According to HSE06, TiO2 [P6222] has a theoretical minimum direct energy gap of 5.093 eV. Measurements on TiO2 (anatase, I41/amd) find a smallest direct gap of 3.5 eV. According to MEAM (force field), FeNi [No. 123] has a V/N of 11.4 Å^3/atom.